compound & symmetry & functional & result & lab value \\
\hline
Mn2FeSbO6 & R3 & r²SCAN+U & volumetric mass density 5.58 g/cc; energy relative to competing phases -17 meV/atom & Mn2FeSbO6 (ilmenite type, R-3): density 5.63 g/cm³ \\
intermetallic Hf$_{2}$V$_{5}$Ni$_{3}$ & Pmma & r²SCAN & volumetric mass density 9.30 g/cc; energy relative to competing phases 38 meV/atom; cohesive energy per atom 5.23 eV per atom; DOS at E$_{F}$ 0.80 per eV per atom & - \\
paramontroseite vanadium dioxide & Pnma & r²SCAN & volumetric mass density 4.35 g/cc; energy relative to competing phases 68 meV/atom; cohesive energy per atom 6.02 eV per atom; DOS at E$_{F}$ 0.41 per eV per atom & density 4 g/cm³ (paramontroseite, orthorhombic); VO2 (monoclinic, P21/c): cohesive energy 5.9241 eV per atom (0 K) \\
Cu$_{3}$Ru$_{2}$Ta$_{2}$O$_{12}$ (copper ruthenium tantalum oxide) & Pn$\bar{3}$ & r²SCAN+U & volumetric mass density 7.61 g/cc; energy relative to competing phases 38 meV/atom; DOS at E$_{F}$ 0.26 per eV per atom & - \\
CdAlSbSe & Cc & r²SCAN+rVV10 & volumetric mass density 4.97 g/cc; energy relative to competing phases 38 meV/atom; cohesive energy per atom 3.12 eV per atom & - \\
Hf5Nb3 & Immm & GGA-PBEsol & volumetric mass density 12.17 g/cc; DOS at E$_{F}$ 1.25 per eV per atom & - \\
Ru6Si & Cmcm & r²SCAN & volumetric mass density 11.40 g/cc; energy relative to competing phases 29 meV/atom; cohesive energy per atom 6.22 eV per atom; DOS at E$_{F}$ 0.61 per eV per atom & - \\
In3C & P21/c & r²SCAN & volumetric mass density 6.53 g/cc; cohesive energy per atom 3.67 eV per atom; DOS at E$_{F}$ 0.34 per eV per atom & - \\
PtSiSb$_{2}$ & Pmn2$_{1}$ & r²SCAN+rVV10 & volumetric mass density 8.54 g/cc; energy relative to competing phases 32 meV/atom; cohesive energy per atom 4.50 eV per atom; DOS at E$_{F}$ 0.14 per eV per atom & - \\
W$_{4}$Ge$_{3}$ (tungsten germanide) & P2$_{1}$/m & r²SCAN & volumetric mass density 12.04 g/cc; energy relative to competing phases 139 meV/atom; cohesive energy per atom 6.08 eV per atom; DOS at E$_{F}$ 0.34 per eV per atom & - \\
V$_{7}$Cr$_{3}$B$_{16}$ (vanadium chromium boride) & Pmm2 & r²SCAN & volumetric mass density 5.48 g/cc; energy relative to competing phases 2 meV/atom; cohesive energy per atom 6.16 eV per atom; DOS at E$_{F}$ 0.39 per eV per atom & - \\
BaC3P3O9NH10 & P-1 & r²SCAN & volumetric mass density 2.63 g/cc; energy relative to competing phases 119 meV/atom; cohesive energy per atom 4.59 eV per atom & - \\